First-principles data

r²SCAN+rVV10 predicts that tricarbonyl(trimethylenemethane)ruthenium adsorbed on a full inhibitor layer of butylphosphonic acid (bound by BuPO3H2 + OH* → PC4H10O3* + H2O; 3.8 per nm²), less one molecule per cell, on non-crystalline RuO₂ skin on Ru(0001) carrying 3.8 OH groups per nm² (native oxide of ruthenium, modelled) (cell footprint 1.57 nm²) (remark: one patch of a glass that a learned potential made; the reference layer relaxed to a lower form) has a nearest-neighbor distance from the molecule's O to inhibitor H of 2.55 Å, a z-position of the precursor Ru relative to the top heavy atom of the undisturbed layer of 0.4 Å and a Bader charge of the adsorbate of -0.01 e.

r²SCAN+rVV10 predicts that MoO2Cl2 adsorbed on a full inhibitor layer of butanethiol (bound by BuSH → C4H9S* + ½ H2; 7.0 per nm²), less one molecule per cell, on clean Rh(111) surface (cell footprint 0.99 nm²) (remark: r2SCAN+rVV10's magnetism here may be an artefact; the reference layer relaxed to a lower form) has a nearest-neighbor distance from the molecule's O to inhibitor H of 2.47 Å, a z-position of the precursor Mo relative to the top heavy atom of the undisturbed layer of 1.8 Å and a Bader charge of the adsorbate of -0.33 e.

r²SCAN+rVV10 predicts that tricarbonyl(trimethylenemethane)ruthenium adsorbed on a full inhibitor layer of p-toluidine (bound by toluidine → C7H8N* + ½ H2; 1.9 per nm²) on clean Ru(0001) surface (cell footprint 1.57 nm²) (remark: it binds more strongly between the inhibitors) has a nearest-neighbor distance from the molecule's O to inhibitor H of 2.51 Å, a z-position of the precursor Ru relative to the top heavy atom of the undisturbed layer of 2.8 Å and a Bader charge of the adsorbate of -0.03 e.

r²SCAN+rVV10 predicts that Mo(CO)6 adsorbed on a full inhibitor layer of N,N-dimethylaniline (bound by PhNMe2 → C8H10N* + ½ H2; 2.0 per nm²) on clean Mo(110) surface (cell footprint 1.54 nm²) has a nearest-neighbor distance from the molecule's O to inhibitor H of 2.40 Å, a z-position of the precursor Mo relative to the top heavy atom of the undisturbed layer of 2.6 Å and a Bader charge of the adsorbate of -0.12 e.

r²SCAN+rVV10 predicts that Mo(CO)6 adsorbed on a full inhibitor layer of butyltrihydroxysilane (bound by Si(nBu)(OH)3 → SiC4H11O3* + ½ H2; 5.6 per nm²) on bare TiN(100) (1.78 nm² cell) has a nearest-neighbor distance from the molecule's O to inhibitor H of 2.55 Å, a z-position of the precursor Mo relative to the top heavy atom of the undisturbed layer of 4.0 Å and a Bader charge of the adsorbate of -0.02 e.

r²SCAN+rVV10 predicts that dicarbonyl(cyclopentadienyl)cobalt adsorbed on a full inhibitor layer of butanethiol (bound by BuSH → C4H9S* + ½ H2; 6.1 per nm²), less one molecule per cell, on clean Co(0001) surface (cell footprint 1.47 nm²) has a nearest-neighbor distance from the molecule's O to inhibitor H of 2.50 Å, a z-position of the precursor Co relative to the top heavy atom of the undisturbed layer of 1.9 Å and a Bader charge of the adsorbate of 0.00 e.

r²SCAN+rVV10 gives tricarbonyl(trimethylenemethane)ruthenium adsorbed on a full inhibitor layer of butyltrihydroxysilane (bound by Si(nBu)(OH)3 → SiC4H11O3* + ½ H2; 5.4 per nm²), less one molecule per cell, on clean Cu(111) surface (cell footprint 1.48 nm²) (remark: the reference layer relaxed to a lower form) a nearest-neighbor distance from the molecule's O to inhibitor H of 2.66 Å, a z-position of the precursor Ru relative to the top heavy atom of the undisturbed layer of 2.7 Å and a Bader charge of the adsorbate of -0.01 e.